DFT results

Q: What does DFT (r2SCAN) give for F substituting for O in Cs2MoOBr5 (I4mm) (1 in 4)?
A: The M_tot per cell is 5 Bohr magnetons and the maximum site-projected spin moment is 1.208 Bohr magnetons.

Task: estimate the DFT (r2SCAN) result for a neutral hydrogen interstitial in cubic titanium orthosilicate (F-43m) (simulation box of 24 atoms).
Answer: M_tot per cell 1 Bohr magnetons

Q: What does hybrid DFT (HSE06) give for a silver-for-hafnium substitution in tetragonal strontium hafnium oxide (I4/mcm) (sublattice concentration 1/6) (remark: doubtful)?
A: The M_tot per cell is 0.500 Bohr magnetons and the maximum site-projected spin moment is 0.221 Bohr magnetons.

Task: estimate the r²SCAN+rVV10 result for a neutral nickel-on-copper antisite (site 1 of 2) in tetragonal Ni3Cu4 (I4/mmm) (simulation box of 35 atoms) (remark: doubtful).
Answer: M_tot per cell 7.361 Bohr magnetons

Task: estimate the SCAN+rVV10 result for a phosphorus-for-oxygen substitution (site 4 of 4) in triclinic KSO4 (P-1) (sublattice concentration 1/16).
Answer: M_tot per cell 1 Bohr magnetons and maximum site-projected spin moment 0.363 Bohr magnetons

Task: estimate the DFT (PBEsol) result for a platinum-for-gallium substitution in alpha-gallia (sublattice concentration 1/16).
Answer: M_tot per cell 0.926 Bohr magnetons and maximum site-projected spin moment 0.493 Bohr magnetons

Task: estimate the r²SCAN+D3(BJ) result for a neutral lithium interstitial in hexagonal Y3CuSiSe7 (P6_3) (simulation box of 24 atoms) (remark: doubtful).
Answer: M_tot per cell 0.377 Bohr magnetons and maximum site-projected spin moment 0.075 Bohr magnetons

Task: estimate the DFT (r2SCAN) result for a manganese-for-chromium substitution in tetragonal chromium oxytrifluoride (P4_1) (sublattice concentration 1/8).
Answer: M_tot per cell 9 Bohr magnetons and maximum site-projected spin moment 2.044 Bohr magnetons

Task: estimate the hybrid DFT (HSE06) result for the neutral hydrogen vacancy (10-fold site) in a sheet of LuH2Br (simulation box of 32 atoms) (remark: doubtful).
Answer: M_tot per cell 0.500 Bohr magnetons and maximum site-projected spin moment 0.056 Bohr magnetons

Task: estimate the r²SCAN+rVV10 result for the neutral iodine vacancy in trigonal TlMnSbI6 (P312) (simulation box of 27 atoms) (remark: doubtful: the moment doesn't fit the electron count, so bands are partly filled on this k-mesh).
Answer: M_tot per cell 15 Bohr magnetons and maximum site-projected spin moment 4.631 Bohr magnetons

Q: What does DFT (r2SCAN) give for a gallium-for-germanium substitution (site 3 of 3) in triclinic K2Cu3Ge5O14 (P-1) (sublattice concentration 1/5)?
A: The M_tot per cell is 2 Bohr magnetons and the maximum site-projected spin moment is 0.619 Bohr magnetons.

Q: What does BLYP give for a gallium-for-silicon substitution in monoclinic CdSnSiO5 (C2/c) (sublattice concentration 1/4)?
A: The M_tot per cell is 1 Bohr magnetons and the maximum site-projected spin moment is 0.218 Bohr magnetons.

Task: estimate the optB86b-vdW result for Tl substituting for Hg in CdHgTe2 (P3m1) (1 in 9) (remark: doubtful).
Answer: M_tot per cell 0.499 Bohr magnetons and maximum site-projected spin moment 0.078 Bohr magnetons

Task: estimate the HSE12 result for a chromium-for-platinum substitution (next to 5 Se and 1 Te) in monoclinic ordered PtSe1.5Te0.5 (C2/m) (sublattice concentration 1/12).
Answer: M_tot per cell 2.822 Bohr magnetons and maximum site-projected spin moment 3.167 Bohr magnetons

Q: What does DD-RSH-CAM give for Lu substituting for Hf in cotunnite HfO2 (Pnma) (1 in 8)?
A: The M_tot per cell is 1 Bohr magnetons.

Q: What does SCAN+rVV10 give for the neutral barium vacancy in tetragonal NaBa4CuC2O10 (I-42m) (simulation box of 36 atoms)?
A: The M_tot per cell is 2 Bohr magnetons and the maximum site-projected spin moment is 0.487 Bohr magnetons.